Simulation summary

Q: What does DFT-r2SCAN give for Mg5Se3Te2 (Imm2) (remark: without LO-TO splitting)?
A: The highest zone-center phonon frequency is 303 cm-1.

Q: What does SevenNet-0 (machine-learned potential) give for Co8N (Fm-3m) (+3% shear deformation between [001] and [110]) (remark: without LO-TO splitting)?
A: The highest zone-center phonon frequency is 479 cm-1.

Task: estimate the DFT-PBEsol result for LaNiGa3 (I4mm) (remark: without LO-TO splitting).
Answer: highest zone-center phonon frequency 250 cm-1

Task: estimate the DFT-r2SCAN result for Y2H2O2SeS (Pm) (same cell size and shape as In2H2O2SeS) (remark: without LO-TO splitting).
Answer: highest zone-center phonon frequency 3413 cm-1

Task: estimate the DFT-r2SCAN result for CsKAgSb (P21/m) (-1.2% biaxial strain in the (001) plane) (remark: without LO-TO splitting).
Answer: highest zone-center phonon frequency 192 cm-1

Q: What does DFT-PBEsol give for Hf3Au2 (I4/mmm) (remark: without LO-TO splitting)?
A: The highest zone-center phonon frequency is 151 cm-1.

Task: estimate the DFT-r2SCAN result for Mn2FeAl (P4/mmm) (remark: doubtful: it relaxed to a cell whose proportions differ from the given one's by over 8%; without LO-TO splitting).
Answer: highest zone-center phonon frequency 337 cm-1

Q: What does r2SCAN+D4 give for BaAlGaB2O7 (R3) (remark: without LO-TO splitting)?
A: The highest zone-center phonon frequency is 1306 cm-1.